Simulation summary

| Compound | System | Theory | Remark | Result |
|---|---|---|---|---|
| Si(110) covered with hydrogen except at the reacting site | band of the Si-H stretch of SiH bonded to three Si (2 modes per cell) beside the reacting site before the step PH3(g) → PH2* + H* (at two bonded surface atoms (bare Si and bare Si)), 1.3 nm² cell | DFT (PBEsol) | - | intensity-weighted band centre (harmonic) 2081 cm-1 |
| Ru(0001) (clean) | band of the skeletal bend at O bonded to Al, C and Ru (mixed with the rock of CH3 bonded to C; the higher in wavenumber of 2 such; one mode per cell) at the reacting site after the step AlMe2(OiPr) → AlMe(OiPr)* + Me*, 1.0 nm² cell | r2SCAN+rVV10 | such values missed their lab check in r2SCAN+rVV10; the product may have lower forms | harmonic vibrational frequency 540 cm-1 |
| amorphous InGaZnO4 with 6.9 OH per nm² | band of the symmetric Si-Cl stretch of Cl bonded to Si (the 2nd highest in wavenumber of 3 such; one mode per cell) at the reacting site before the step O-Si(SiCl3)Cl2* + H2O → O-Si(SiCl3)Cl(OH)* + HCl (earlier: Si2Cl6 binds at O-H and loses Cl as HCl; SiCl3 = trichlorosilyl), 1.2 nm² cell | r2SCAN+rVV10 | such values missed their lab check in r2SCAN+rVV10; one small patch, and a learned potential made the glass | harmonic vibrational frequency 454 cm-1; harmonic frequency ω of the deuterated analog (D for H) 453 cm-1 |
| W(110) (clean) | band of the Hf-Cl stretch of Cl bonded to Hf (one mode per cell) at the reacting site after the step HfCl4 → HfCl3* + Cl*, 1.1 nm² cell | rev-vdW-DF2 | such values missed their lab check in r2SCAN+rVV10; the product may have lower forms | harmonic vibrational frequency 356 cm-1 |
| amorphous HfO2 with 6.7 F per nm² | band of the antisymmetric Hf-O stretch of O bonded to three Hf (mixed with the Hf-F stretch of F bonded to Hf; one mode per cell), 1.2 nm² cell | r2SCAN+rVV10 | such values missed their lab check in r2SCAN+rVV10; one small patch, and a learned potential made the glass | harmonic vibrational frequency 693 cm-1 |
| low-cristobalite SiO$_2$(101) (single-silanol coverage: 4.9 nm⁻²) | band of the rock of CH3 bonded to N (the highest in wavenumber of 3 such; 3 modes per cell) at the reacting site after the step Hf-O-H* + Hf(NMe2)4 → Hf-O-Hf(NMe2)3* + HNMe2 (earlier: HfCl4 binds at O-H and loses Cl as HCl, then H2O replaces the grafted group's Cl with OH, releasing HCl (three times)), 1.6 nm² cell | r2SCAN+rVV10 | such values missed their lab check in r2SCAN+rVV10; the product may have lower forms | intensity-weighted band centre (harmonic) 1280 cm-1 |
| bare Ag(111) | band of the umbrella of CH3 bonded to Si (3 modes per cell) at the reacting site after the step SiMe3(NMe2) → SiMe3* + NMe2*, 1.2 nm² cell | r2SCAN+rVV10 | such values missed their lab check in r2SCAN+rVV10; the product may have lower forms | intensity-weighted band centre (harmonic) 1256 cm-1; harmonic frequency ω of the deuterated analog (D for H) 978 cm-1 |
| β-Si$_3$N$_4$(10-10) functionalized with NH$_2$ at 4.5/nm² and NH at 4.5/nm² | band of the N-H stretch of hydrogen-bonded NH bonded to two Si (one mode per cell) at the reacting site after the step N-H* + SiMe3(NMe2) → N-SiMe3* + HNMe2, 1.3 nm² cell | rev-vdW-DF2 | such values missed their lab check in r2SCAN+rVV10; the product may have lower forms | harmonic vibrational frequency 3233 cm-1 |